DFT results

Task: estimate the HSE06 result for an aluminum-for-zirconium substitution neighboring a nitrogen-for-oxygen substitution in ordered Hf$_{0.5}$Zr$_{0.5}$O$_{2}$ in Pc, monoclinic (polar orthorhombic phase, Hf and Zr in alternate (001) planes, charge -1, spin 1/2, on the O site with 1 Hf and 2 Zr at a mean 2.11 Å, about C1 symmetry, nucleus: Zr with 6 O at 2.02 to 2.35 Å and 1 N at 2.25 Å, 2.25 Å from the atom with the most spin).
Answer: quadrupole coupling eQVzz/h of ⁹¹Zr 26.1 MHz, field-gradient asymmetry η 0.71, net spin on the atom (in its Voronoi cell) -0.008 electrons, net s spin on the atom (in its PAW sphere) -0.003 electrons, net d spin on the atom (in its PAW sphere) -0.009 electrons and net f spin on the atom (in its PAW sphere) 0.001 electrons

Task: estimate the r2SCAN+rVV10//rev-vdW-DF2 result for the elementary step AlBr$_{2}$* + * → AlBr* + Br* on Mo(110) (remark: this method puts whole depositions too far uphill).
Answer: reaction energy (each species adsorbed separately) -0.87 eV